Computed values

The etch step *Ga + *AsH2 + HCl(g) → *Ga-Cl + AsH3(g) (HCl turning AsH2 into AsH3, with its Cl going to Ga; once the site has reacted with 2 HCl) on clean (110) facet of In0.5Ga0.5As (simulation box with 1.46 nm² in-plane area) was studied in r2SCAN+rVV10 (remark: the alloy is an ordered stand-in), where its interatomic distance between the newly bonded Ga and Cl atoms in the product equals 2.21 Å.